Computed values

## α-cristobalite SiO2(101) with 4.9 single silanols per nm², N atom (in C4H14N3Zr; bonded to 2 C and Zr; one of 2 alike) of the adsorbed product of the step O-Zr(NMe2)3* + NH3 → O-Zr(NH2)(NMe2)2* + HNMe2 (earlier: Zr(NMe2)4 binds at O-H and loses NMe2 as HNMe2), coverage 0.61 per nm²
r²SCAN+rVV10 results
remark: the product may have lower forms
d_min(N–C): 1.44 Å
max. N-C bond distance: 1.45 Å
N-Zr bond distance: 2.03 Å
Δz above the uppermost heavy atom of the adsorbate-free surface: 2.7 Å

## a-HfO2 functionalized with OH at 6.7 groups/nm², N atom (in C8H25N4Zr; bonded to 2 C and Zr, and to Hf of the surface) of reacted Zr(NMe2)4 (turned into C8H25N4Zr (with H from the slab, on Hf and O)), coverage 0.84 × 10¹⁴ cm⁻²
r²SCAN+rVV10 results
remark: one small patch, and a learned potential made the glass; other products may be lower
d_min(N–C): 1.46 Å
max. N-C bond distance: 1.47 Å
N-Zr bond distance: 2.25 Å
length of the N-Hf bond to the substrate: 2.41 Å
Δz above the uppermost heavy atom of the adsorbate-free surface: -0.8 Å